Simulation summary

Sn2PtS2Se4 (space group Cm, no. 8), P-for-S substitution (next to 2 Pt and 1 Sn), 1 in 6 by PET-MAD-S 1.6 (machine-learned potential) (remark: doubtful: it includes the strain energy of another functional's geometry) => energy of substitution 1.52 eV
Pt2InAs(100) slab (space group Pmn2_1, no. 31), 5.6 Å film by DFT-PBE => computed band gap Eg 0.00 eV
Se (space group C2, no. 5) by DFT-PBE => unit cell dimension a 7.843 angstrom, b-axis lattice constant 4.530 angstrom, c lattice constant 5.043 angstrom, D_calc 4.391 g/cm^3, mean nearest-neighbour (NN) spacing 2.400 angstrom, avg. distance from Se to its 2 NNs 2.400 angstrom; vs experiment: Se (phase not stated): density = 4.79 g/cm³ (one of several solid forms)
MnFeNi6 (space group P4/mmm, no. 123), Li-for-Ni substitution (next to 4 Mn and 8 Ni), under -2% of biaxial strain in the (001) plane, 8.33% Li by DFT-PBEsol => density of states within about 0.4 eV of the Fermi energy 0.798 states/eV per atom, spin polarization near the Fermi level -18.42 %, total spin magnetic moment of the cell 18.2 μ_B, highest spin magnetic moment among all atomic sites 3.272 μ_B
SiSn(11-20) slab (space group P3m1, no. 156), 6.4 Å film, hydrogen-capped by PET-MAD-S 1.6 (machine-learned potential) => surface energy referenced to the bulk and molecular H2 0.397 J m-2
rock-salt ScS (space group Fm-3m), (110) surface, 7.3 Å film by BLYP => density of states within about 0.2 eV of the Fermi energy 0.706 states/eV per atom
TaMoS4 (space group P-6m2, no. 187), vanadium-for-Mo substitution, under -1.2% of biaxial strain in the (0001) plane, 1 in 4 by PBE+D3(BJ) => energy of substitution 0.21 eV
Sc3InN4 (space group Pmmm, no. 47), neutral missing N atom (site 3 of 3), 32-atom cell, from the pure elements by PET-OMat-S (machine-learned potential) => defect formation energy 2.23 eV